DFT results

ωB97M-V/SMD//B3LYP-D4 run on the aqueous oxidation of the Ga-As bond of Ga(OH)2(H2O)-AsH2 (a cluster model of GaAs) by H2O2 with H3O⁺, 3 further explicit waters, etchant at 1 mol/L, its parts already together, multistep oxidation (remark: this method missed its lab check; B3LYP-D4 and ωB97M-V disagree, so the saddle may be misplaced; probably too high, as this functional overestimates saddles with a long O-O bond; the metal has fewer neighbors than in many solids, so may react far more easily than its film; the metal may hold too few waters; ωB97M-V's barriers on metals are below measured ones) finished: gas-phase electronic part of the Gibbs energy barrier at 25 °C = 155.6 kJ/mol, continuum solvation part of the Gibbs energy barrier at 25 °C = -18.3 kJ/mol, zero-point part of the Gibbs energy barrier at 25 °C = -13.7 kJ/mol, thermal enthalpy part of the Gibbs energy barrier at 25 °C = 2.8 kJ/mol, entropic (-TΔS) part of the Gibbs energy barrier at 25 °C = -5.0 kJ/mol
r2SCAN molecular dynamics run on a-SiO2 surface model carrying 1.4 free OH per square nanometre, one impact of a neutral 25 eV Ar atom, incident along the normal, aimed at a point 0.1 Å from the middle of the widest gap between the top atoms, on a line that passes 0.78 Å from O 3.4 Å below the top and 1.48 Å from Si 3.7 Å below the top, slab at 0 K, depths below the host's highest atom, negative above it (remark: the total energy wasn't well conserved; one trajectory, not a mean; a learned potential made the glass) finished: gain in potential energy (at 34.4 fs) = 8.53 eV, gain in potential energy (at 47.3 fs) = 14.58 eV, gain in potential energy (at 137.3 fs) = 13.40 eV, gain in potential energy (at 183.8 fs) = 9.62 eV, gain in potential energy (at 213.8 fs) = 8.61 eV, gain in potential energy (at 258.8 fs) = 8.80 eV